Simulation summary

MgGaTiO4 in P4122 | r²SCAN+U | zz component of the Mg electric-field-gradient tensor in its principal axis system 0.29 ×10²¹ V/m² | quadrupole asymmetry parameter for magnesium 0.57 | Mg quadrupolar coupling magnitude 1.38 MHz | frequency of the uppermost Mg NQR line 0.392 MHz | zz component of the Ga electric-field-gradient tensor in its principal axis system -1.37 ×10²¹ V/m² | quadrupole asymmetry parameter for gallium 0.99
La2MgMoO6 in P-1 | r²SCAN+U | shortest Mo–O bond length 2.00 Å | shortest Mg–O bond length 2.05 Å | shortest La–O bond length 2.39 Å